In the lab, unstrained Sb2Se3 (orthorhombic, Pnma) shows a smallest direct gap of 1.17 eV (298 K). When orthorhombic Sb2Se3 (space group Pnma) (strained +1.5% in shear between [001] and [010]) is calculated with HSE06+D3, the theoretical smallest direct gap is 1.466 eV, the hole mass (harmonic mean over directions) is 0.661 m_e, the energy relative to the unstrained cell is 0.433 meV/atom and the shear stress is 0.353 GPa.
We ran r²SCAN+rVV10 on MnGeF4 (space group R-3m) and found that its mean electron effective mass is 0.67 m_e.
When orthorhombic Au2MgCa2 (space group Immm) is calculated with HSE06, the bulk modulus is 49 GPa.
We ran MGGAC on monoclinic C5H8N4O4 (space group Cc) (pressurized to 6 GPa) and found that its hole mass (harmonic mean over directions) is 2.382 m_e.
Measurements on CdSiP2 (chalcopyrite, I-42d) find a band gap of 2.2 eV (298 K). We ran HSE06 on CdSiP2 (space group P-4m2) and found that its theoretical band gap is 1.2 eV.
We ran LDA on rhombohedral Pt3Sc2Mg2 (space group R-3m) (remark: doubtful: it includes the strain energy of another functional's geometry) and found that its formation energy is -1.0 eV/atom.
We ran HSE06 on orthorhombic Li2SiTe3 (space group Imm2) and found that its theoretical band gap is 0.8 eV.
In experiments on unstrained GdH3 (LaF3 type (tysonite), P63/mmc), a = 3.73, c = 6.71 Å. In experiments on unstrained GdH3 (hexagonal), the density is 6.57 g/cm³. When GdH3 (space group P63/mmc) (-1% biaxial strain in the (0001) plane) is calculated with PBEsol, the lattice constant a is 3.643 Å, the lattice constant c is 6.594 Å, the density is 7.021 g/cm³, the mean distance to the nearest neighbour is 2.070 Å, the shortest distance from H to its first shell of neighbours is 2.036 Å and the longest distance from H to its first shell of neighbours is 2.452 Å.
When monoclinic Fe2YLaCSi2 (space group Cm) ([010] axis strained uniaxially by +1.2%) is calculated with HSE06, the density of states within about 0.2 eV of the Fermi level is 0.270 states/eV per atom, the energy relative to the unstrained cell is 1.640 meV/atom and the uniaxial stress, positive in tension is 2.686 GPa.
We ran LDA on hexagonal Co3Re (space group P63/mmc) (remark: doubtful: it includes the strain energy of another functional's geometry) and found that its formation energy is -0.1 eV/atom.
When orthorhombic GeSi5 (space group Fmm2) is calculated with r2SCAN, the formation energy is 0.1 eV/atom.
When monoclinic SnAgGe2Te4 (space group P2/m) is calculated with PBEsol, the volume is 26 Å³/atom.